According to r2SCAN+rVV10, the etch step (*O)3SiF + HF(g) + HF(g) → (*O)2SiF2 + *OH + HF(g) (HF breaking the Si-O back bond, with a second HF as the proton's relay) on amorphous SiO2 with 4.1 OH per nm² (at a site where one Si atom starts bonded to F at 1.59, O at 1.60, O at 1.62, O at 1.63 Å, 1.45 nm² cell) (remark: one patch of a glass that a learned potential made; one site of one small amorphous model; the reference surface relaxed to a lower form; the surface is metastable, as it has a lower form) has a Bader charge of the reacting Si atom at the transition state of 3.37 e and a Bader charge of the reacting O atom at the transition state of -1.59 e.
At the r2SCAN+rVV10 level, the reaction C2H4(g) → C2H4* (addition to dangling bonds; one C atom bonds to each site) at an atom of a step's edge and a top atom bonded to it (bare Si and bare C) on H-precovered 4H-SiC(000-1) surface with bilayer steps, bare only where the reaction needs open sites (2.62 nm² cell) shows a Bader charge of the reacting Si atom at the transition state of 2.75 e.